Calculated properties

formula, system, functional, surface work function at 7.2 adsorbates/nm² [eV], "Δq_Bader per adsorbate (mean, negative for electron gain) at 7.2 nm⁻² [e]", surface work function at 9.0 adsorbates/nm² [eV], "Δq_Bader per adsorbate (mean, negative for electron gain) at 9.0 nm⁻² [e]", surface work function at 9.9 adsorbates/nm² [eV], "Δq_Bader per adsorbate (mean, negative for electron gain) at 9.9 nm⁻² [e]"
CH₃ overlayer on Mo(321), surface cell area 1.11 nm², rev-vdW-DF2, 3.82, -0.49, 3.80, -0.47, 3.73, -0.49